DFT results

| Formula | System | Method | Remark | Excess activation energy of vacancy-mediated hopping over Ru's own (hop barrier difference less vacancy binding) [eV] |
|---|---|---|---|---|
| Be on Ru's site in amorphous Ru50Ta50 | mean over sites | RPBE on r2SCAN geometries | the same calculation in r2SCAN missed its lab check; a learned potential made the glass; only 2 sites gave a value; sites were chosen for an easy hop of the host's atom | 0.43 |
| Zn_Ru in a-Ru72B28 | averaged over the different sites | RPBE on r2SCAN geometries | the same calculation in r2SCAN missed its lab check; a learned potential made the glass; other atoms move most in some hops; some hops end in hardly any well; some hops differ from the host atom's; sites were chosen for an easy hop of the host's atom | -0.60 |
| B on Ru's site in amorphous Ru50Ti50 | mean over sites | r²SCAN | this method missed its lab check; a learned potential made the glass; only 1 site gave a value; sites were chosen for an easy hop of the host's atom | 0.22 |
| Au_Ru in a-Ru80P20 | averaged over the different sites | RPBE on r2SCAN geometries | the same calculation in r2SCAN missed its lab check; a learned potential made the glass; sites were chosen for an easy hop of the host's atom | -0.76 |
| Zr_Ru in a-Ru50Zr50 | averaged over the different sites | RPBE on r2SCAN geometries | the same calculation in r2SCAN missed its lab check; a learned potential made the glass; only 1 site gave a value; sites were chosen for an easy hop of the host's atom | -0.21 |